DFT results

Zn4S2SeTe (P3m1, #156) was studied in GGA-PBEsol, where its bulk modulus K equals 65 GPa.

Lu2La4O9 (P-3m1, #164) was studied in MACE-MPA-0 (machine-learned potential), where its formation energy per atom equals -3.61 eV per atom.

Sn2SiGe2 (R3m, #160) was studied in GFN1-xTB (tight binding) (remark: without LO-TO splitting), where its ω_max(Γ) equals 354 1/cm.

V2SSeTe2 (P3m1, #156) was studied in HISS, where its calculated band gap equals 0.00 eV.

Within HSE, Cd2Mg2SeTe3 (R3m) is found to have a calculated band gap of 1.92 eV.

BeZnTe2 (Pmc21) was studied in PET-OMAD-S+D3(BJ) (machine-learned potential), where its cell volume per atom equals 24.0 Å^3/atom.

Cd3SnSe2Te2 (R3m, #160) was studied in N12, where its calculated band gap equals 0.00 eV.

Within r²SCAN+D3(BJ)-ATM, SiGe3O8 (P1, #1) (remark: doubtful: it includes the strain energy of another functional's geometry) is found to have a mixing energy relative to GeO2 and SiO2 in the C2 structure of 6.407 meV atom⁻¹.

CdSiF6 (R-3, #148) was studied in PET-MAD-S 1.6+D3(BJ) (machine-learned potential), where its VRH shear modulus G equals 23.02 GPa, its Young's modulus (Voigt–Reuss–Hill average) equals 56.31 GPa, its C11 equals 61.91 GPa, its C12 equals 2.07 GPa, its C13 equals 28.82 GPa and its C33 equals 80.29 GPa.

Within GGA-PBEsol, PtSrTe (I4_1md, #109) is found to have a lowest optical-branch frequency at the BZ center (negative for an imaginary mode) of 32.84 1/cm.

AlGaZnNi (F-43m, #216) was studied in SevenNet-l3i5 (machine-learned potential), where its cell volume per atom equals 14.0 Å^3/atom.

Within PET-OMAD-S (machine-learned potential), GaAlY6Se4 (C2/m, #12) (+1% (001) biaxial strain) is found to have a lowest optical-branch frequency at the BZ center (negative for an imaginary mode) of 57.12 1/cm.